{"compound": "Q³ α-cristobalite SiO2(101) surface (4.9 SiOH nm⁻²)", "system": "band of the O-C stretch of CH bonded to two C and O (mixed with the rock of CH3 bonded to C; the higher in wavenumber of 2 such; one mode per cell) at the reacting site after the step O-SiMe3* + [AlMe2(OiPr)]2 → O-Al2Me3(OiPr)2* + SiMe4 (earlier: SiMe3(NMe2) binds at O-H and loses NMe2 as HNMe2), slab model with a cell area of 1.6 nm²", "method": "r2SCAN+rVV10", "remark": "not checked against measurements; the product may have lower forms", "IR intensity per cell with the field normal to the surface [km/mol]": 8.9}
{"compound": "β-Si3N4(0001) with 6.0 NH2/nm² and 6.0 NH/nm²", "system": "band of the wag of NH2 bonded to two Si (one mode per cell) at the reacting site after the step N-MoCl4* + NH3 → N-MoCl3(NH2)* + HCl (earlier: MoCl5 binds at N-H and loses Cl as HCl; one surface proton had also moved), slab model with a cell area of 1.5 nm²", "method": "r2SCAN+rVV10", "remark": "not checked against measurements; the product may have lower forms", "IR intensity per cell with the field normal to the surface [km/mol]": 10}